Simulation summary

At the r2SCAN+U level, Ac3MnGa2O9 (space group C2/m, monoclinic) shows a mean Mn spin moment together with the spin it induces in its surroundings of 4 μB.
According to r2SCAN, CuMg14NiO16 (space group Pmmm, orthorhombic) has a mean Cu spin moment together with the spin it induces in its surroundings of 0.87 μB and a mean Ni spin moment together with the spin it induces in its surroundings of 1.92 μB.
According to r2SCAN, NiAs-type VP has a mean V spin moment together with the spin it induces in its surroundings of 1.15 μB.
According to r2SCAN, CaAg2RhF8 (space group P2/m, monoclinic) has a mean Ag spin moment together with the spin it induces in its surroundings of 0.38 μB and a mean Rh spin moment together with the spin it induces in its surroundings of 0.24 μB.
At the r2SCAN level, FeAl2Se4 (space group I-4, tetragonal) shows a mean Fe spin moment together with the spin it induces in its surroundings of 4 μB.
At the r2SCAN level, AuCrS4 (space group P2/m, monoclinic) shows a mean Cr spin moment together with the spin it induces in its surroundings of 3 μB.
At the r2SCAN level, BiCu3O4 (space group Pm-3n) shows a mean Cu spin moment together with the spin it induces in its surroundings of 0.66 μB.
According to r2SCAN, CuP3O9 (space group Cc) has a mean Cu spin moment together with the spin it induces in its surroundings of 2 μB.
According to r2SCAN, SrCrVO5 (space group C2/c, monoclinic) has a mean Cr spin moment together with the spin it induces in its surroundings of 2.88 μB.
According to r2SCAN, Mg6NiCrO8 (space group P4/mmm, tetragonal) has a mean Ni spin moment together with the spin it induces in its surroundings of 1.72 μB and a mean Cr spin moment together with the spin it induces in its surroundings of 3.78 μB.
At the r2SCAN+U level, NaFe(PO4)F (space group Pbcn, orthorhombic) shows a mean Fe spin moment together with the spin it induces in its surroundings of 5 μB.
According to r2SCAN, Rb2CoO3 (space group Cmce, orthorhombic) has a mean Co spin moment together with the spin it induces in its surroundings of 4.52 μB.
At the r2SCAN level, TiNiP (space group P-62m, hexagonal) shows a mean Ti spin moment together with the spin it induces in its surroundings of 0.45 μB.
According to r2SCAN, RaLa2Cr2TiO9 (space group Cmmm, orthorhombic) has a mean Cr spin moment together with the spin it induces in its surroundings of 2.93 μB.
According to r2SCAN+U, CuMgGeO4 (space group Imma, orthorhombic) has a mean Cu spin moment together with the spin it induces in its surroundings of 1 μB.
At the r2SCAN+U level, La2MgMnO6 (space group C2/m, monoclinic) shows a mean Mn spin moment together with the spin it induces in its surroundings of 3 μB.